DFT results

Compound & Symmetry & System & Method & Result \\
\hline
Ga2AlInN2As2 & P3m1 & 2 + 2 superlattice & PBE & D_calc 5.181 g/cm³; mean nearest-neighbour distance 2.176 Å; cell parameter a 3.665 Å; c 25.30 Å; average nearest-neighbor distance for aluminum atoms 1.895 Å; average nearest-neighbor distance for indium atoms 2.179 Å \\
monoclinic Be4IBr6Cl & Pm & (2+2) SL & r2SCAN+D3(BJ) & D_calc 3.455 g/cm³; mean nearest-neighbour distance 2.168 Å; cell parameter a 5.590 Å; b-axis length 5.536 Å; c 21.05 Å; ∠(a, c) of the conventional cell 90.39 deg \\
tetragonal Pb2SeS & P4/mmm & (3+3) SL & PBE & D_calc 7.651 g/cm³; mean nearest-neighbour distance 2.996 Å; cell parameter a 4.344 Å; c 18.13 Å; mean S–neighbor distance (6 nearest neighbors) 3.036 Å; mean Se–neighbor distance (6 nearest neighbors) 3.074 Å \\
tetragonal Hf2CN & P4/nmm & (2+2) SL & PBE & D_calc 13.12 g/cm³; mean nearest-neighbour distance 2.259 Å; cell parameter a 3.244 Å; c 9.216 Å; mean N–neighbor distance (6 nearest neighbors) 2.311 Å; mean C–neighbor distance (6 nearest neighbors) 2.286 Å \\
La2AlGaO6 & P4/mmm & 1 + 1 superlattice & PBEsol & D_calc 6.999 g/cm³; mean nearest-neighbour distance 2.051 Å; cell parameter a 3.822 Å; c 7.644 Å; mean Al–neighbor distance (6 nearest neighbors) 1.893 Å; mean Ga–neighbor distance (6 nearest neighbors) 1.928 Å \\
tetragonal CsRbSe & P4/mmm & (2+2) SL & PBEsol & D_calc 3.677 g/cm³; mean nearest-neighbour distance 3.507 Å; cell parameter a 5.744 Å; c 16.28 Å; mean Rb–neighbor distance (4 nearest neighbors) 3.470 Å; mean Cs–neighbor distance (4 nearest neighbors) 3.572 Å \\
rhombohedral TiCrCoNiSb2 & R3m & (1+1) SL & PBEsol & D_calc 7.756 g/cm³; mean nearest-neighbour distance 2.461 Å; cell parameter a 4.137 Å; c 19.98 Å; mean Co–neighbor distance (8 nearest neighbors) 2.499 Å; mean Ni–neighbor distance (8 nearest neighbors) 2.548 Å \\
rhombohedral TaMoW6 & R-3m & (2+2) SL & r2SCAN & D_calc 17.80 g/cm³; mean nearest-neighbour distance 2.740 Å; cell parameter a 9.000 Å; c 11.01 Å; mean Ta–neighbor distance (8 nearest neighbors) 2.770 Å; mean Mo–neighbor distance (8 nearest neighbors) 2.740 Å \\
trigonal WMoSeSTe2 & P3m1 & (2+2) SL & PBE+D3(BJ) & D_calc 8.475 g/cm³; mean nearest-neighbour distance 2.560 Å; cell parameter a 3.352 Å; c 26.02 Å; mean Se–neighbor distance (3 nearest neighbors) 2.535 Å; mean S–neighbor distance (3 nearest neighbors) 2.429 Å \\
SnGeSeS & Cm & 4 + 4 superlattice & PBEsol & D_calc 5.357 g/cm³; mean nearest-neighbour distance 2.591 Å; cell parameter a 5.742 Å; b-axis length 5.695 Å; c 22.99 Å; ∠(a, c) of the conventional cell 94.05 deg \\
PtAg2Au2 & P2/c & 2 + 2 superlattice & PBEsol & D_calc 16.39 g/cm³; mean nearest-neighbour distance 2.822 Å; cell parameter a 11.84 Å; b-axis length 5.675 Å; c 4.908 Å; ∠(a, c) of the conventional cell 98.53 deg \\
trigonal HfZrCN & P3m1 & (3+3) SL & PBE & D_calc 9.887 g/cm³; mean nearest-neighbour distance 2.282 Å; cell parameter a 3.225 Å; c 16.54 Å; mean N–neighbor distance (6 nearest neighbors) 2.328 Å; mean C–neighbor distance (6 nearest neighbors) 2.307 Å \\